DFT results

Q: What does AM05 give for La1 P1 Pd1 in #216?
A: The bulk modulus is 99 GPa.

Task: estimate the PET-OMat-S (machine-learned potential) result for Eu1 Ga3 La2 in #123.
Answer: bulk modulus 45 GPa

Task: estimate the HSE06 result for Cu3 Hf2 Sc1 in #123.
Answer: bulk modulus 112 GPa

Task: estimate the PBEsol result for As1 Pd5 Zr1 in #123.
Answer: bulk modulus 177 GPa

Task: estimate the GFN1-xTB (tight binding) result for SnC7Si4 in P1.
Answer: bulk modulus 117 GPa

Q: What does PBEsol give for Mg3MoP4 in Pmn21?
A: The bulk modulus is 57 GPa.

Q: What does PBEsol give for B2 Co2 In1 in #65?
A: The bulk modulus is 196 GPa.

Task: estimate the PBEsol result for Ru2Rh4In5Ga in I4mm.
Answer: bulk modulus 183 GPa

Q: What does PET-OMat-S (machine-learned potential) give for Ca2 In1 Ni2 in #71?
A: The bulk modulus is 58 GPa.

Q: What does HSE06 give for Mo2 Ni1 Ru1 in #123?
A: The bulk modulus is 292 GPa.

Q: What does PET-OMat-S (machine-learned potential) give for N4 Ta1 Zr3 in #25?
A: The bulk modulus is 252 GPa.

Q: What does PET-OMAD-S (machine-learned potential) give for HfZrTa2Ge2 in I4mm?
A: The bulk modulus is 147 GPa.

Q: What does MACE-MPA-0 (machine-learned potential) give for Ag1 Cs1 O4 Os1 in #82?
A: The bulk modulus is 17 GPa.

Q: What does PBEsol give for Hf1 In1 Nb3 Pt1 in #1?
A: The bulk modulus is 167 GPa.

Q: What does PBEsol give for Ag1 Pt2 Ta1 in #123?
A: The bulk modulus is 229 GPa.

Q: What does PBEsol give for Ag2 Cd1 S4 Si1 in #121?
A: The bulk modulus is 69 GPa.

Q: What does PBEsol give for Au2 Mg1 Sn1 Zn1 in #156?
A: The bulk modulus is 82 GPa.

Task: estimate the PBEsol result for Be3 Cd1 Se1 Te3 in #38.
Answer: bulk modulus 57 GPa

Task: estimate the PET-MAD-S 1.6 (machine-learned potential) result for Hf2 N1 Pd1 in #194.
Answer: bulk modulus 177 GPa

Task: estimate the PBEsol result for HfZrTi2Si2 in Cm.
Answer: bulk modulus 143 GPa

Task: estimate the Stillinger-Weber (force field) result for Hg3Se2Te in Imm2.
Answer: bulk modulus 48 GPa

Task: estimate the MACE-MPA-0+D3(BJ) (machine-learned potential) result for Cd2Zn3S3Se2 in Imm2.
Answer: bulk modulus 63 GPa

Q: What does MACE-MPA-0 (machine-learned potential) give for Al2 As3 Ga1 In1 Sb1 in #8?
A: The bulk modulus is 60 GPa.

Q: What does PET-OMat-S (machine-learned potential) give for Ca2PtNiGe2 in P-4m2?
A: The bulk modulus is 57 GPa.

Task: estimate the PBEsol result for Cu1 Pt2 Zn1 in #123.
Answer: bulk modulus 214 GPa

Q: What does PBEsol give for Ge1 Pb1 Sn1 Te3 in #9?
A: The bulk modulus is 36 GPa.

Task: estimate the PBEsol result for Ca1 F2 in #225 (started as fluorite).
Answer: bulk modulus 87 GPa
As measured, Ca1 F2 (Fm-3m) has a bulk modulus of 84.5 GPa (adiabatic).

Task: estimate the MACE-MPA-0 (machine-learned potential) result for Au1 Nb4 in #12.
Answer: bulk modulus 202 GPa

Q: What does PET-OMAD-S (machine-learned potential) give for Ag1 Ba1 P1 in #187?
A: The bulk modulus is 52 GPa.

Task: estimate the PET-MAD-S 1.6 (machine-learned potential) result for As4 B2 Ga3 Sb1 in #160.
Answer: bulk modulus 78 GPa

Task: estimate the r2SCAN result for Cr2 Rh1 in #227.
Answer: bulk modulus 277 GPa

Q: What does PET-OMat-S (machine-learned potential) give for Ge3 Ni2 O8 in #12?
A: The bulk modulus is 147 GPa.